First-principles data

We ran DD-PBE0 on oxygen interstitial in melt-quenched amorphous InGaZnO₄ (3 K/ps) (at a site where it rests at charge 0 as a peroxide ion, with O bonded to Ga at 1.89 Å, In at 2.19 Å, and O bonded to Zn at 1.96 Å, In at 2.25 Å, Ga at 2.33 Å) (remark: a learned potential made the glass; not checked against measurements, and a related check on crystals missed; a single hole may be bound too weakly; one site in one model) and found that its trap depth Ec − Et (0/1−) is 1.21 eV, its trap depth Ec − Et (1−/2−) is 1.96 eV, its trap level Et − Ev (0/1−) is 2.37 eV and its trap level Et − Ev (1−/2−) is 1.62 eV.

When O at an interstitial site in amorphous In-Ga oxide (In:Ga = 3:1 at. ratio) (at a site where it rests at charge 0 as a peroxide ion, with O bonded to Ga at 1.95 Å, In at 2.22 Å, and O bonded to Ga at 1.93 Å, In at 2.33 Å) is calculated with r2SCAN (remark: a learned potential made the glass; not checked against measurements, and a related check on crystals missed; the RPA puts such levels lower in energy; one site in one model), the trap depth Ec − Et (0/2−) is 0.42 eV.